Computed values

rVV10 predicts that WZr3Te8 [P-6m2] has a volume of 30.4 Å³/atom.
r²SCAN predicts that KCr₇O₁₂ [#148] has a computed gap between filled and empty bands at the mesh's k-points, which can be wider than the band gap (0 if under 0.1 eV) of 0.00 eV.